First-principles data

We ran r2SCAN+U on BaSr2Y2Cu2PtO10 [Cm] (remark: with a line 90% as strong at 321 cm⁻¹) and found that its frequency of the strongest infrared line is 493 cm⁻¹.